Simulation summary

formula, case, method, remark, result
reaction cyclo[CH(Si)CHCHCHCH]* → (Cp)* + Si* on Sc/Si-terminated ScSi(010) (axes c < a < b), -, harmonic transition-state theory on optB88-vdW//rev-vdW-DF2, the same calculation in rev-vdW-DF2 missed its lab check on barriers; the program warned about an electronic state; the saddle has no imaginary mode on a rigid slab, base-10 logarithm of the per-site reverse rate constant in s⁻¹ at 300 °C and unit coverages -1.7
reaction Ti(N(CH3)2)3(Cp)* → Ti(N(CH3)2)2(Cp)* + N(CH3)2* on Si-terminated C54-TiSi2(111), -, harmonic transition-state theory on RPBE//rev-vdW-DF2, -, base-10 logarithm of the per-site reverse rate constant in s⁻¹ at 300 °C and unit coverages 7.1; log10 of the probability of reaction per surface impingement from the gas at 300 °C -18.1
reaction CH3OH* + F* → CH3O* + HF* on Mo(110) precovered with 10.7 F per nm², 1.12 nm² of surface per periodic cell, harmonic transition-state theory on RPBE//rev-vdW-DF2, an adsorbed state may be short-lived; the layer has a lower arrangement that the search missed, base-10 logarithm of the per-site reverse rate constant in s⁻¹ at 300 °C and unit coverages 11.4
Ta(CH3)2(NH)Cl2* → Ta(CH3)2NCl2* + H* on the N-terminated ε-TaN(10-11) surface, -, harmonic transition-state theory on RPBE//rev-vdW-DF2, a reactant or product has no intact minimum, base-10 logarithm of the per-site reverse rate constant in s⁻¹ at 300 °C and unit coverages -3.2
N loss from adsorbed MoNI2 to give MoI2* and N* on β-Mo2N(001) with Mo/N termination, -, harmonic transition-state theory on RPBE//rev-vdW-DF2, "the program warned about an electronic state; only an estimate, as no saddle converged", base-10 logarithm of the per-site reverse rate constant in s⁻¹ at 300 °C and unit coverages 1.8
reaction Zn(C2H5)(acac)* → Zn(acac)* + C2H5* on Rh(111), acac: acetylacetonate, harmonic transition-state theory on RPBE//rev-vdW-DF2, -, base-10 logarithm of the per-site reverse rate constant in s⁻¹ at 300 °C and unit coverages 10.4; log10 of the probability of reaction per surface impingement from the gas at 300 °C -8.8
reaction H2* + Cl* → HCl* + H* on Ir(111) precovered with 5.8 I per nm², 1.03 nm² of surface per periodic cell, harmonic transition-state theory on optB88-vdW//rev-vdW-DF2, the same calculation in rev-vdW-DF2 missed its lab check on clean surfaces' barriers, base-10 logarithm of the per-site reverse rate constant in s⁻¹ at 300 °C and unit coverages 6.0
the reaction AlHF* → AlF* + H* on Al/Co-terminated CoAl(110), -, harmonic transition-state theory on rev-vdW-DF2, this method missed its lab check on barriers, base-10 logarithm of the per-site reverse rate constant in s⁻¹ at 300 °C and unit coverages 11.5
reaction Cu(CF3C(O)CC(CF3)O)* → Cu* + CF3C(O)CC(CF3)O* on Al-terminated θ-CuAl2(001), -, harmonic transition-state theory on optB88-vdW//rev-vdW-DF2, the same calculation in rev-vdW-DF2 missed its lab check on barriers; the surface itself rearranges, base-10 logarithm of the per-site reverse rate constant in s⁻¹ at 300 °C and unit coverages 5.4
reaction SiBr* → Br* + Si* on Si-terminated hexagonal MoSi2(10-11), -, harmonic transition-state theory on optB88-vdW//rev-vdW-DF2, the same calculation in rev-vdW-DF2 missed its lab check on barriers; the surface itself rearranges, base-10 logarithm of the per-site reverse rate constant in s⁻¹ at 300 °C and unit coverages 5.7
the reaction H2* → 2 H* on Ru(10-15) precovered with 5.9 C2H5 per nm², 1.35 nm² cell, harmonic transition-state theory on RPBE//rev-vdW-DF2, "the layer rearranges into a lower form than its reference; the barrier may be too high, as the path starts above the reactants' lowest state; counts from the reactant's rearranged layer; the top may be too high, as its layer is in a higher form than the reactant's; the search may have missed a lower arrangement of the layer", base-10 logarithm of the per-site reverse rate constant in s⁻¹ at 300 °C and unit coverages -0.8
reaction AlH3I* + Cu* → AlH2I* + CuH* on Cu(111), -, harmonic transition-state theory on rev-vdW-DF2, this method missed its lab check on barriers, base-10 logarithm of the per-site reverse rate constant in s⁻¹ at 300 °C and unit coverages 11.6
the reaction SiClOC(CH3)(CHC(CH3)(O))* → SiOC(CH3)(CHC(CH3)(O))* + Cl* on Ni/Si-terminated NiSi(111), -, harmonic transition-state theory on RPBE//rev-vdW-DF2, the surface itself rearranges, base-10 logarithm of the per-site reverse rate constant in s⁻¹ at 300 °C and unit coverages -0.9
Si3H8* dissociation to SiH3SiH2SiH2* + H* on Si-terminated IrSi(011) (cell axes ordered b < a < c), -, harmonic transition-state theory on optB88-vdW//rev-vdW-DF2, the same calculation in rev-vdW-DF2 missed its lab check on barriers; an adsorbate has partly split; it probably has a faster way to split; no saddle was found on the path, base-10 logarithm of the per-site reverse rate constant in s⁻¹ at 300 °C and unit coverages -1.0
dissociation of adsorbed Si2H6 into 2 adsorbed SiH3 on the Si-terminated TaSi2(10-12) surface, -, harmonic transition-state theory on RPBE//rev-vdW-DF2, "it probably has a faster way to split; no saddle, as the path falls straight to the products", base-10 logarithm of the per-site reverse rate constant in s⁻¹ at 300 °C and unit coverages 7.4; log10 of the probability of reaction per surface impingement from the gas at 300 °C -3.1
the reaction Al(CH3CH(CH2)CH3)2* + TiCl4* → Al(CH3CH(CH2)CH3)2Cl* + TiCl3* on Al-terminated Al3Ti(110), -, harmonic transition-state theory on r²SCAN+rVV10//rev-vdW-DF2, the same calculation in rev-vdW-DF2 missed its lab check on barriers; may include the slab's own magnetism; further bonds break past the saddle, base-10 logarithm of the per-site reverse rate constant in s⁻¹ at 300 °C and unit coverages 8.0